Computed values

We ran DFT-r2SCAN on Rb4CuF7 in C2/m and found that its electron density-of-states effective mass is 8.3 m0, its effective density of states for electrons at T = 300 K is 6e+20 cm⁻³, its energy difference from the first conduction band to the next with the same spin is 1.06 eV, its hole DOS mass mdh is 43 m0, its valence-band effective DOS at 300 K is 7.1e+21 cm⁻³ and its separation of the two highest valence bands in the VBM spin channel is 0.00 eV.
We ran r²SCAN+rVV10 on C14H14IN3 in P-1 and found that its electron density-of-states effective mass is 4.6 m0, its effective density of states for electrons at T = 300 K is 2.4e+20 cm⁻³, its energy difference between the first and second conduction bands is 0.14 eV, its mh is 11 m0, its hole DOS mass mdh is 15 m0 and its valence-band effective DOS at 300 K is 1.4e+21 cm⁻³.
We ran r²SCAN+rVV10 on BaAg2GeSe3S in P1 and found that its electron density-of-states effective mass is 0.49 m0, its effective density of states for electrons at T = 300 K is 8.5e+18 cm⁻³, its energy difference between the first and second conduction bands is 1.59 eV, its mh is 0.41 m0, its hole DOS mass mdh is 0.42 m0 and its valence-band effective DOS at 300 K is 6.7e+18 cm⁻³.
When C7H5LaO7S in P-1 is calculated with r²SCAN+rVV10, the electron density-of-states effective mass is 9.6 m0, the effective density of states for electrons at T = 300 K is 7.5e+20 cm⁻³, the energy difference between the first and second conduction bands is 0.00 eV, the mh is 10 m0, the hole DOS mass mdh is 6.8 m0 and the valence-band effective DOS at 300 K is 4.4e+20 cm⁻³.
We ran r²SCAN+U+rVV10 on Cs2VCl4F2 in C2/m and found that its electron density-of-states effective mass is 22 m0, its effective density of states for electrons at T = 300 K is 2.5e+21 cm⁻³, its energy difference from the first conduction band to the next with the same spin is 0.00 eV, its mh is 12 m0, its hole DOS mass mdh is 7.5 m0 and its valence-band effective DOS at 300 K is 5.1e+20 cm⁻³.
We ran r²SCAN+rVV10 on Ag2CdSiTe4 in I-42m and found that its electron density-of-states effective mass is 0.099 m0, its effective density of states for electrons at T = 300 K is 7.8e+17 cm⁻³, its energy difference between the first and second conduction bands is 1.12 eV, its mh is 0.52 m0, its hole DOS mass mdh is 1.1 m0 and its valence-band effective DOS at 300 K is 2.8e+19 cm⁻³.
We ran DFT-r2SCAN on ordered Cs1.5Na0.5CrO4 in P-3m1 and found that its electron density-of-states effective mass is 11 m0, its effective density of states for electrons at T = 300 K is 9.5e+20 cm⁻³, its energy difference between the first and second conduction bands is 0.01 eV, its mh is 5.8 m0, its hole DOS mass mdh is 8.1 m0 and its valence-band effective DOS at 300 K is 5.8e+20 cm⁻³.
We ran DFT-r2SCAN on Na2HfSe2S in C2/m and found that its electron density-of-states effective mass is 0.73 m0, its effective density of states for electrons at T = 300 K is 1.6e+19 cm⁻³, its energy difference between the first and second conduction bands is 0.30 eV, its mh is 0.80 m0, its hole DOS mass mdh is 1.6 m0 and its valence-band effective DOS at 300 K is 5.3e+19 cm⁻³.
We ran DFT-r2SCAN on Sr3MgPdO6 in R-3c and found that its electron density-of-states effective mass is 21 m0, its effective density of states for electrons at T = 300 K is 2.5e+21 cm⁻³, its energy difference between the first and second conduction bands is 0.00 eV, its mh is 3.1 m0, its hole DOS mass mdh is 6.7 m0 and its valence-band effective DOS at 300 K is 4.4e+20 cm⁻³.
When KBa2AsO in P4/mmm is calculated with r²SCAN+rVV10, the electron density-of-states effective mass is 0.29 m0, the effective density of states for electrons at T = 300 K is 4e+18 cm⁻³, the energy difference between the first and second conduction bands is 0.51 eV, the mh is 0.39 m0, the hole DOS mass mdh is 0.57 m0 and the valence-band effective DOS at 300 K is 1.1e+19 cm⁻³.
When hexagonal FeInO3 in P63/mmc is calculated with r²SCAN+U, the electron density-of-states effective mass is 4.2 m0, the effective density of states for electrons at T = 300 K is 2.2e+20 cm⁻³, the energy difference from the first conduction band to the next with the same spin is 0.00 eV, the mh is 5.9 m0, the hole DOS mass mdh is 7.4 m0 and the valence-band effective DOS at 300 K is 5.1e+20 cm⁻³.
We ran r²SCAN+rVV10 on AgCuCdSiTe4 in I-4 and found that its electron density-of-states effective mass is 0.10 m0, its effective density of states for electrons at T = 300 K is 8e+17 cm⁻³, its energy difference between the first and second conduction bands is 0.89 eV, its mh is 0.50 m0, its hole DOS mass mdh is 1.1 m0 and its valence-band effective DOS at 300 K is 3e+19 cm⁻³.
When La2Pu2O7 in Fd-3m is calculated with DFT-r2SCAN, the electron density-of-states effective mass is 7.4 m0, the effective density of states for electrons at T = 300 K is 5.1e+20 cm⁻³, the energy difference from the first conduction band to the next with the same spin is 0.05 eV, the separation between the spin-up and spin-down conduction band minima is 0.98 eV, the mh is 4.7 m0 and the hole DOS mass mdh is 5.1 m0.
When Rb2AgInF6 in Fm-3m is calculated with DFT-r2SCAN, the electron density-of-states effective mass is 0.47 m0, the effective density of states for electrons at T = 300 K is 8.1e+18 cm⁻³, the energy difference between the first and second conduction bands is 4.17 eV, the mh is 2.6 m0, the hole DOS mass mdh is 12 m0 and the valence-band effective DOS at 300 K is 9.9e+20 cm⁻³.
When LuBiO4 in C2/c is calculated with DFT-r2SCAN, the electron density-of-states effective mass is 0.31 m0, the effective density of states for electrons at T = 300 K is 4.3e+18 cm⁻³, the energy difference between the first and second conduction bands is 1.48 eV, the mh is 3.6 m0, the hole DOS mass mdh is 3.7 m0 and the valence-band effective DOS at 300 K is 1.8e+20 cm⁻³.
We ran DFT-r2SCAN on Pm2TbHoN4 in P2/m and found that its electron density-of-states effective mass is 0.42 m0, its effective density of states for electrons at T = 300 K is 6.9e+18 cm⁻³, its energy difference between the first and second conduction bands is 0.01 eV, its mh is 0.48 m0, its hole DOS mass mdh is 1.0 m0 and its valence-band effective DOS at 300 K is 2.5e+19 cm⁻³.
We ran DFT-r2SCAN on Na3LiMo2O8·6H2O in R3c and found that its electron density-of-states effective mass is 33 m0, its effective density of states for electrons at T = 300 K is 4.7e+21 cm⁻³, its energy difference between the first and second conduction bands is 0.00 eV, its mh is 38 m0, its hole DOS mass mdh is 29 m0 and its valence-band effective DOS at 300 K is 3.8e+21 cm⁻³.
When BaGdAuTe3 in Cmcm is calculated with r²SCAN+rVV10, the electron density-of-states effective mass is 1.6 m0, the effective density of states for electrons at T = 300 K is 4.9e+19 cm⁻³, the energy difference from the first conduction band to the next with the same spin is 0.30 eV, the mh is 0.40 m0, the hole DOS mass mdh is 0.48 m0 and the valence-band effective DOS at 300 K is 8.3e+18 cm⁻³.
We ran r²SCAN+rVV10 on monoclinic MnSb2S4 and found that its electron density-of-states effective mass is 1.5 m0, its effective density of states for electrons at T = 300 K is 4.8e+19 cm⁻³, its energy difference from the first conduction band to the next with the same spin is 0.01 eV, its mh is 0.81 m0, its hole DOS mass mdh is 1.0 m0 and its valence-band effective DOS at 300 K is 2.6e+19 cm⁻³.
When Cs2Cu3IrF12 in R-3m is calculated with DFT-r2SCAN, the electron density-of-states effective mass is 5.7 m0, the effective density of states for electrons at T = 300 K is 3.5e+20 cm⁻³, the energy difference from the first conduction band to the next with the same spin is 0.33 eV, the separation between the spin-up and spin-down conduction band minima is 0.95 eV, the mh is 9.7 m0 and the hole DOS mass mdh is 6.6 m0.
When CuTa2(P2O7)3 in P2_1/c is calculated with DFT-r2SCAN, the electron density-of-states effective mass is 5.7 m0, the effective density of states for electrons at T = 300 K is 3.5e+20 cm⁻³, the energy difference from the first conduction band to the next with the same spin is 0.00 eV, the separation between the spin-up and spin-down conduction band minima is 1.05 eV, the hole DOS mass mdh is 18 m0 and the valence-band effective DOS at 300 K is 2e+21 cm⁻³.
We ran r²SCAN+rVV10 on AgSbSe in Pnma and found that its electron density-of-states effective mass is 0.78 m0, its effective density of states for electrons at T = 300 K is 1.7e+19 cm⁻³, its energy difference between the first and second conduction bands is 0.00 eV, its mh is 0.28 m0, its hole DOS mass mdh is 0.40 m0 and its valence-band effective DOS at 300 K is 6.3e+18 cm⁻³.
When rock salt barium polonide is calculated with r²SCAN+rVV10, the electron density-of-states effective mass is 0.93 m0, the effective density of states for electrons at T = 300 K is 2.3e+19 cm⁻³, the energy difference between the first and second conduction bands is 2.56 eV, the mh is 0.58 m0, the hole DOS mass mdh is 1.4 m0 and the valence-band effective DOS at 300 K is 4e+19 cm⁻³.
When HgC12N6H8Cl2 in P-1 is calculated with r²SCAN+rVV10, the electron density-of-states effective mass is 5.3 m0, the effective density of states for electrons at T = 300 K is 3e+20 cm⁻³, the energy difference between the first and second conduction bands is 0.40 eV, the mh is 2.1 m0, the hole DOS mass mdh is 3.9 m0 and the valence-band effective DOS at 300 K is 1.9e+20 cm⁻³.